First-principles data

We ran r²SCAN+rVV10 on a bilayer of GaSe-type GaInS2 (S-Ga-In-S from the bottom) on PtSe2 midway between AbC AccA and AbC BaaB stacking (sites lettered from the bottom, anions in capitals, strained to a common lattice) (remark: not checked against measurements) and found that its energy relative to AbC AccA stacking is 16.90 meV per unit cell, its perpendicular distance between facing atomic planes of neighbouring layers is 3.239 Å and its potential step ΔV (upper minus lower vacuum) is -319.7 mV.